DFT results

Crystal; Space group; Functional; Energy offset between the first and second valence bands [eV]
Ta3LiO8; C2/c, #15; r2SCAN; 0.01
CdTlK2F5; Immm, #71; r2SCAN; 0.11
C16H15FN2O4; P-1; r2SCAN+rVV10; 0.07
InTl2KF6; I4/m, #87; r2SCAN; 0.12
C7H4OCl2; P2_1, #4; r2SCAN+rVV10; 0.00
C10H13BrO4S; P-1, #2; r2SCAN+rVV10; 0.01
Bi6MgO4(PO4)4; P-1; r2SCAN; 0.05
NpLaBaO6; P-31c, #163; r2SCAN; 0.10